Formula	Space group	Theory	Remark	Relative energy vs. the P21/m polymorph [meV/atom]
intermetallic VAu	#166	PET-OMat-S (machine-learned potential)	-	184.7
CoRhAs2	Pmc21	LDA	doubtful: it includes the strain energy of another functional's geometry	2.32